When Al$_6$Co$_2$RhRu$_3$ (Cmmm) (biaxially strained by -0.8% in the (001) plane) is calculated with DFT-r2SCAN, the near-Fermi-level density of states (DOS, window half-width ≈ 0.4 eV) is 0.497 states/eV per atom, the energy relative to the unstrained structure is 2.293 meV per atom and the mean in-plane stress σ$_∥$ (positive = tensile) is -3.520 GPa.